First-principles data

Q: What does RPBE + transition-state theory with a kT/h prefactor give for a C dangling bond with three Si back bonds near the interface of SiO2 on 4H-SiC{0001} polar faces (0.8 Å into the 4H-SiC from interface 2, the C face, (000-1), of 4H-SiC against SiO2, total charge 0, reaction: C• + H2O → C-OH + H) (remark: one path at one site in one model; not checked against measurements)?
A: The order of magnitude, log10(k/s⁻¹), of the forward rate with zero-point vibrational energy correction at 125 °C is -12.0, the order of magnitude, log10(k/s⁻¹), of the forward rate with zero-point vibrational energy correction at 400 °C is -1.6, the decadic logarithm of the ZPVE-corrected rate constant of the reverse reaction in s⁻¹ at 125 °C is 3.5 and the decadic logarithm of the ZPVE-corrected rate constant of the reverse reaction in s⁻¹ at 400 °C is 7.5.

Q: What does RPBE + transition-state theory with a kT/h prefactor give for a normally bonded Si-Si pair close to the interface in SiO2-on-Si(001) model 3 (1.6 Å into the Si from interface 1, total charge 0, reaction: Si-Si + H2O → Si-OH + H-Si) (remark: one path at one site in one model; may include a change elsewhere in the stack; not checked against measurements)?
A: The order of magnitude, log10(k/s⁻¹), of the forward rate with zero-point vibrational energy correction at 125 °C is -22.4, the order of magnitude, log10(k/s⁻¹), of the forward rate with zero-point vibrational energy correction at 400 °C is -7.7, the decadic logarithm of the ZPVE-corrected rate constant of the reverse reaction in s⁻¹ at 125 °C is -25.4 and the decadic logarithm of the ZPVE-corrected rate constant of the reverse reaction in s⁻¹ at 400 °C is -9.5.